First-principles data

[r2SCAN ΔSCF on r2SCAN+rVV10 geometries] ruthenium (0001) bearing a complete H adlayer in the fcc positions, surface Ru atom (bonded to 3 H and 9 Ru, and to Si of the adsorbate; 0.2 Å above the adsorbate-free surface's top heavy atom) beside intact adsorbed SiH2, coverage 0.99 per nm² (remark: its lab check passed, but had no case like this; a bond of the surface opens): core-level Ru 3d5/2 binding energy (from the Fermi level, calibrated to one measured line) = 280.03 eV, core-level Ru 3d5/2 binding-energy shift (relative to the substrate's own line) = 0.04 eV, initial-state part of the Ru 3d5/2 shift (relative to the substrate's own line) = -0.02 eV, final-state (screening) part of the Ru 3d5/2 shift (relative to the substrate's own line) = 0.06 eV